DFT results

crystal & space group & system & theory & calculated band gap [eV] \\
\hline
BeHg2SeTe2 & Imm2 & - & hybrid DFT (HSE06) & 0.79 \\
NaNbWO6 & P-421m & - & GW (G₀W₀@HSE06) & 4.34 \\
NbWMoSe₆ & Cm & -3% biaxial strain in the (010) plane & HSE06+D3(BJ) & 0.00 \\
LiBi₂NbO₆ & P2₁/c & - & hybrid DFT (HSE06) & 3.43 \\